Relaxed structures from a DFT study of these cases, among others:
- the reaction 1/2 Br2(g) → Br(surface) on initially bare RuAl(110), after adsorbing 1.0 Br per nm²
- the reaction Br(g) → Br(surface) on initially bare RuAl(110), after adsorbing 1.0 Br per nm²
- the reaction HBr(g) → Br(surface) + 1/2 H2(g) on initially bare RuAl(110), after adsorbing 1.0 Br per nm²
- the removal of one surface atom as Ru(g) on initially bare RuAl(110), after adsorbing 1.0 Br per nm²
- the removal of one surface atom as Ru(g) on bare RuAl(110)
- the reaction 1/2 Br2(g) → Br(surface) on initially bare RuAl(110), after adsorbing 4.0 Br per nm²
- the reaction Br(g) → Br(surface) on initially bare RuAl(110), after adsorbing 4.0 Br per nm²
- the reaction HBr(g) → Br(surface) + 1/2 H2(g) on initially bare RuAl(110), after adsorbing 4.0 Br per nm²

They can include metastable forms and reference structures, such as a clean host or a free molecule. Learned potentials proposed many of the starting structures, and made any amorphous part.

The starting surface (32 Al and 32 Ru atoms), relaxed in r2SCAN+rVV10 with the first 32 atoms held:
64
Lattice="11.9071 0 0 -5.9535 8.4196 0 0 0 26" pbc="T T F"
Al 1.488 0 2
Al 4.465 0 2
Al 7.442 0 2
Al 10.419 0 2
Ru 0 2.105 2
Ru 2.977 2.105 2
Ru 5.954 2.105 2
Ru 8.93 2.105 2
Al -1.488 4.21 2
Al 1.488 4.21 2
Al 4.465 4.21 2
Al 7.442 4.21 2
Ru -2.977 6.315 2
Ru 0 6.315 2
Ru 2.977 6.315 2
Ru 5.954 6.315 2
Ru 0 0 4.105
Ru 2.977 0 4.105
Ru 5.954 0 4.105
Ru 8.93 0 4.105
Al -1.488 2.105 4.105
Al 1.488 2.105 4.105
Al 4.465 2.105 4.105
Al 7.442 2.105 4.105
Ru -2.977 4.21 4.105
Ru 0 4.21 4.105
Ru 2.977 4.21 4.105
Ru 5.954 4.21 4.105
Al -4.465 6.315 4.105
Al -1.488 6.315 4.105
Al 1.488 6.315 4.105
Al 4.465 6.315 4.105
Al 1.489 0 6.191
Al 4.465 0 6.191
Al 7.442 0 6.191
Al 10.418 0 6.191
Ru 0 2.105 6.194
Ru 2.977 2.106 6.194
Ru 5.954 2.105 6.194
Ru 8.93 2.105 6.194
Al -1.488 4.21 6.191
Al 1.487 4.21 6.191
Al 4.466 4.21 6.19
Al 7.442 4.21 6.192
Ru -2.977 6.315 6.194
Ru 0 6.315 6.194
Ru 2.977 6.314 6.194
Ru 5.954 6.315 6.194
Ru 0.002 0 8.293
Ru 2.975 -0.001 8.294
Ru 5.954 -0.001 8.293
Ru 8.929 0.001 8.294
Al -1.487 2.104 8.283
Al 1.489 2.106 8.282
Al 4.465 2.103 8.282
Al 7.441 2.106 8.283
Ru -2.976 4.209 8.294
Ru 0 4.21 8.294
Ru 2.978 4.21 8.293
Ru 5.951 4.21 8.294
Al -1.489 6.315 8.283
Al 1.489 6.314 8.283
Al 4.465 6.317 8.283
Al 7.442 6.312 8.283

The surface at one coverage (32 Al, 1 Br and 32 Ru atoms, net moment 0.3 μB), relaxed in r2SCAN+rVV10 with the first 32 atoms held:
65
Lattice="11.9071 0 0 -5.9535 8.4196 0 0 0 26" pbc="T T F"
Al 1.488 0 2
Al 4.465 0 2
Al 7.442 0 2
Al 10.419 0 2
Ru 0 2.105 2
Ru 2.977 2.105 2
Ru 5.954 2.105 2
Ru 8.93 2.105 2
Al -1.488 4.21 2
Al 1.488 4.21 2
Al 4.465 4.21 2
Al 7.442 4.21 2
Ru -2.977 6.315 2
Ru 0 6.315 2
Ru 2.977 6.315 2
Ru 5.954 6.315 2
Ru 0 0 4.105
Ru 2.977 0 4.105
Ru 5.954 0 4.105
Ru 8.93 0 4.105
Al -1.488 2.105 4.105
Al 1.488 2.105 4.105
Al 4.465 2.105 4.105
Al 7.442 2.105 4.105
Ru -2.977 4.21 4.105
Ru 0 4.21 4.105
Ru 2.977 4.21 4.105
Ru 5.954 4.21 4.105
Al -4.465 6.315 4.105
Al -1.488 6.315 4.105
Al 1.488 6.315 4.105
Al 4.465 6.315 4.105
Al 1.494 0.001 6.187
Al 4.465 0.005 6.248
Al 7.436 0.001 6.187
Al 10.419 0 6.188
Ru -0.003 2.103 6.194
Ru 2.971 2.099 6.19
Ru 5.959 2.099 6.19
Ru 8.933 2.103 6.194
Al -1.488 4.211 6.182
Al 1.489 4.211 6.185
Al 4.465 4.211 6.184
Al 7.441 4.212 6.185
Ru -2.979 6.322 6.194
Ru 0.002 6.322 6.194
Ru 2.978 6.318 6.196
Ru 5.953 6.318 6.196
Al 4.465 2.142 8.236
Al -1.488 6.271 8.248
Ru 0.024 0 8.283
Ru 8.906 0 8.283
Al 1.503 2.105 8.284
Al 7.428 2.105 8.284
Al 10.419 2.079 8.288
Ru 0 4.194 8.281
Ru 2.973 4.218 8.282
Ru 5.957 4.218 8.282
Ru 8.93 4.194 8.281
Al -4.456 6.308 8.285
Al 1.479 6.308 8.285
Al 4.465 6.335 8.294
Ru 2.975 0.009 8.395
Ru 5.956 0.009 8.395
Br -1.488 8.12 10.46

The surface at one coverage (32 Al, 4 Br and 32 Ru atoms, net moment 1.3 μB), relaxed in r2SCAN+rVV10 with the first 32 atoms held:
68
Lattice="11.9071 0 0 -5.9535 8.4196 0 0 0 26" pbc="T T F"
Al 1.488 0 2
Al 4.465 0 2
Al 7.442 0 2
Al 10.419 0 2
Ru 0 2.105 2
Ru 2.977 2.105 2
Ru 5.954 2.105 2
Ru 8.93 2.105 2
Al -1.488 4.21 2
Al 1.488 4.21 2
Al 4.465 4.21 2
Al 7.442 4.21 2
Ru -2.977 6.315 2
Ru 0 6.315 2
Ru 2.977 6.315 2
Ru 5.954 6.315 2
Ru 0 0 4.105
Ru 2.977 0 4.105
Ru 5.954 0 4.105
Ru 8.93 0 4.105
Al -1.488 2.105 4.105
Al 1.488 2.105 4.105
Al 4.465 2.105 4.105
Al 7.442 2.105 4.105
Ru -2.977 4.21 4.105
Ru 0 4.21 4.105
Ru 2.977 4.21 4.105
Ru 5.954 4.21 4.105
Al -4.465 6.315 4.105
Al -1.488 6.315 4.105
Al 1.488 6.315 4.105
Al 4.465 6.315 4.105
Al 1.488 0.004 6.206
Al 4.465 0.003 6.18
Al 7.442 0.004 6.206
Al 10.419 0.003 6.18
Ru 0 2.105 6.192
Ru 2.977 2.105 6.192
Ru 5.954 2.105 6.192
Ru 8.93 2.105 6.192
Al -1.488 4.205 6.206
Al 1.488 4.207 6.18
Al 4.465 4.205 6.206
Al 7.442 4.207 6.18
Ru -2.977 6.315 6.211
Ru 0 6.315 6.211
Ru 2.977 6.315 6.211
Ru 5.954 6.315 6.211
Al 4.465 2.046 8.241
Al 10.419 2.046 8.241
Al 1.488 2.163 8.241
Al 7.442 2.163 8.241
Ru 0.027 0.039 8.337
Ru 2.95 0.039 8.338
Ru 5.981 0.039 8.337
Ru 8.903 0.039 8.338
Ru -2.95 4.171 8.338
Ru -0.027 4.171 8.338
Ru 3.004 4.171 8.337
Ru 5.927 4.171 8.338
Al 1.488 6.224 8.277
Al 7.442 6.224 8.277
Al -1.488 6.406 8.277
Al 4.465 6.406 8.277
Br -1.489 4.882 10.384
Br 4.465 4.882 10.384
Br -4.465 7.748 10.384
Br 1.488 7.748 10.384

The surface at one coverage (32 Al, 8 Br and 32 Ru atoms, net moment 7.3 μB), relaxed in r2SCAN+rVV10 with the first 32 atoms held:
72
Lattice="11.9071 0 0 -5.9535 8.4196 0 0 0 26" pbc="T T F"
Al 1.488 0 2
Al 4.465 0 2
Al 7.442 0 2
Al 10.419 0 2
Ru 0 2.105 2
Ru 2.977 2.105 2
Ru 5.954 2.105 2
Ru 8.93 2.105 2
Al -1.488 4.21 2
Al 1.488 4.21 2
Al 4.465 4.21 2
Al 7.442 4.21 2
Ru -2.977 6.315 2
Ru 0 6.315 2
Ru 2.977 6.315 2
Ru 5.954 6.315 2
Ru 0 0 4.105
Ru 2.977 0 4.105
Ru 5.954 0 4.105
Ru 8.93 0 4.105
Al -1.488 2.105 4.105
Al 1.488 2.105 4.105
Al 4.465 2.105 4.105
Al 7.442 2.105 4.105
Ru -2.977 4.21 4.105
Ru 0 4.21 4.105
Ru 2.977 4.21 4.105
Ru 5.954 4.21 4.105
Al -4.465 6.315 4.105
Al -1.488 6.315 4.105
Al 1.488 6.315 4.105
Al 4.465 6.315 4.105
Al 1.488 0.003 6.21
Al 7.442 0.003 6.21
Ru 0 2.105 6.196
Ru 2.977 2.105 6.196
Ru 5.954 2.105 6.196
Ru 8.93 2.105 6.196
Al -1.488 4.207 6.211
Al 1.488 4.212 6.21
Al 4.465 4.207 6.21
Al 7.442 4.212 6.21
Ru -2.977 6.315 6.196
Ru 0 6.315 6.196
Ru 2.977 6.315 6.196
Ru 5.954 6.315 6.196
Al -1.488 8.417 6.21
Al 4.465 8.417 6.211
Al 4.465 2.053 8.174
Al 10.419 2.053 8.174
Al 1.488 2.157 8.174
Al 7.442 2.157 8.174
Al -1.488 6.263 8.174
Al 4.465 6.263 8.174
Al -4.465 6.367 8.174
Al 1.488 6.367 8.174
Ru 0 0 8.412
Ru 2.977 0 8.412
Ru 5.954 0 8.412
Ru 8.93 0 8.412
Ru -2.977 4.21 8.412
Ru 0 4.21 8.412
Ru 2.977 4.21 8.412
Ru 5.954 4.21 8.412
Br 1.489 0.978 10.358
Br 7.442 0.978 10.358
Br -1.489 3.232 10.357
Br 4.465 3.232 10.357
Br 1.489 5.188 10.358
Br 7.442 5.188 10.358
Br -1.489 7.442 10.357
Br 4.465 7.442 10.357

The surface at one coverage (32 Al, 12 Br and 32 Ru atoms, net moment 0.8 μB), relaxed in r2SCAN+rVV10 with the first 32 atoms held:
76
Lattice="11.9071 0 0 -5.9535 8.4196 0 0 0 26" pbc="T T F"
Al 1.488 0 2
Al 4.465 0 2
Al 7.442 0 2
Al 10.419 0 2
Ru 0 2.105 2
Ru 2.977 2.105 2
Ru 5.954 2.105 2
Ru 8.93 2.105 2
Al -1.488 4.21 2
Al 1.488 4.21 2
Al 4.465 4.21 2
Al 7.442 4.21 2
Ru -2.977 6.315 2
Ru 0 6.315 2
Ru 2.977 6.315 2
Ru 5.954 6.315 2
Ru 0 0 4.105
Ru 2.977 0 4.105
Ru 5.954 0 4.105
Ru 8.93 0 4.105
Al -1.488 2.105 4.105
Al 1.488 2.105 4.105
Al 4.465 2.105 4.105
Al 7.442 2.105 4.105
Ru -2.977 4.21 4.105
Ru 0 4.21 4.105
Ru 2.977 4.21 4.105
Ru 5.954 4.21 4.105
Al -4.465 6.315 4.105
Al -1.488 6.315 4.105
Al 1.488 6.315 4.105
Al 4.465 6.315 4.105
Al 1.473 4.258 6.107
Al -4.476 8.373 6.123
Al 10.43 0.022 6.218
Ru 0.073 2.106 6.202
Ru 2.919 2.103 6.221
Ru 5.929 2.104 6.196
Ru 8.934 2.104 6.173
Al -1.487 4.191 6.215
Al 4.474 4.237 6.211
Al 7.436 4.216 6.242
Ru -2.961 6.293 6.231
Ru -0.003 6.321 6.227
Ru 2.993 6.335 6.232
Ru 5.951 6.307 6.226
Al -1.476 8.39 6.203
Al 1.485 8.412 6.242
Al -1.451 2.115 8.123
Al 7.394 2.106 8.128
Ru 2.892 0.136 8.197
Al 4.46 2.102 8.168
Ru 2.843 4.046 8.184
Al -1.462 6.151 8.228
Al 1.492 6.246 8.179
Al -4.466 6.394 8.179
Al 4.5 6.491 8.215
Ru 0.124 0.144 8.336
Ru 0.089 4.114 8.343
Ru 8.904 0.095 8.359
Ru 8.889 4.12 8.358
Ru 5.911 0.029 8.57
Ru 5.898 4.178 8.564
Br 1.844 2.064 9.492
Br 9.117 2.113 10.193
Br 4.065 5.061 10.213
Br -1.842 7.542 10.234
Br 5.712 2.111 10.349
Br 7.596 5.199 10.311
Br 1.665 7.447 10.315
Br -0.187 4.408 10.768
Br 5.662 8.192 10.876
Br 2.783 1.321 12.859
Al 0.83 0.169 13.081
Br 7.09 6.437 13.748
Br -0.843 1.338 14.056

The surface at one coverage (32 Al, 16 Br and 32 Ru atoms, net moment 0.7 μB), relaxed in r2SCAN+rVV10 with the first 32 atoms held:
80
Lattice="11.9071 0 0 -5.9535 8.4196 0 0 0 26" pbc="T T F"
Al 1.488 0 2
Al 4.465 0 2
Al 7.442 0 2
Al 10.419 0 2
Ru 0 2.105 2
Ru 2.977 2.105 2
Ru 5.954 2.105 2
Ru 8.93 2.105 2
Al -1.488 4.21 2
Al 1.488 4.21 2
Al 4.465 4.21 2
Al 7.442 4.21 2
Ru -2.977 6.315 2
Ru 0 6.315 2
Ru 2.977 6.315 2
Ru 5.954 6.315 2
Ru 0 0 4.105
Ru 2.977 0 4.105
Ru 5.954 0 4.105
Ru 8.93 0 4.105
Al -1.488 2.105 4.105
Al 1.488 2.105 4.105
Al 4.465 2.105 4.105
Al 7.442 2.105 4.105
Ru -2.977 4.21 4.105
Ru 0 4.21 4.105
Ru 2.977 4.21 4.105
Ru 5.954 4.21 4.105
Al -4.465 6.315 4.105
Al -1.488 6.315 4.105
Al 1.488 6.315 4.105
Al 4.465 6.315 4.105
Al 7.448 0.087 6.115
Al -1.48 4.199 6.094
Ru -0.009 2.103 6.218
Ru 2.951 2.085 6.22
Ru 5.952 2.127 6.197
Ru 8.965 2.126 6.153
Al 1.515 4.146 6.183
Al 4.448 4.204 6.248
Al 7.42 4.204 6.193
Ru -2.918 6.28 6.242
Ru 5.941 6.297 6.193
Al -4.453 8.376 6.239
Al -1.513 8.411 6.212
Al 4.487 8.411 6.197
Ru -0.015 6.293 6.293
Ru 2.935 6.286 6.305
Al 7.433 6.184 8.148
Ru 8.941 0.022 8.247
Ru 5.93 0.096 8.238
Al 1.438 2.106 8.237
Al 4.407 2.11 8.177
Al 10.406 2.117 8.248
Al 7.572 2.169 8.154
Ru -2.833 4.254 8.234
Ru -0.052 4.303 8.226
Al 4.555 6.385 8.223
Br 1.427 6.571 8.238
Ru 0.006 0.022 8.368
Ru 5.923 4.144 8.361
Ru -2.982 8.385 8.473
Ru 2.965 4.098 8.595
Br -1.273 7.193 9.887
Br 6.23 2.141 10.17
Br -4.595 7.329 10.247
Br 4.588 5.19 10.335
Br -0.483 1.564 10.365
Br 2.972 1.924 10.356
Br 1.023 4.552 10.491
Br -2.785 4.092 10.729
Br 2.558 8.225 10.853
Al -3.152 4.824 13.178
Br -2.681 7.043 13.228
Al 3.218 7.57 13.192
Br 5.437 8.022 13.344
Br 6.578 4.256 13.391
Br 2.758 5.341 13.37
Br -1.538 3.489 13.996
Br 7.7 0.477 14.261
